Calculated properties

## K2Li3Br5 in C2/m, (010) surface, 6.3 Å film
PBEsol results
surface energy σ: 0.24 J/m2

## cubic TaMn2Ge (110) in Fm-3m, cubic, 10.4 Å thick film
PBEsol results
surface energy σ: 2.34 J/m2

## orthorhombic TiNbCo5Al in Pmm2, orthorhombic, neutral niobium antisite on the titanium site, 32 atoms/cell
PBEsol results
electronic density of states near the Fermi level (within about 0.4 eV): 0.811 states/eV per atom

## Nb4WMo5 in P4/mmm, neutral Nb-on-W antisite, 40-atom cell, from the pure elements
PBEsol results
ΔEf: -0.21 eV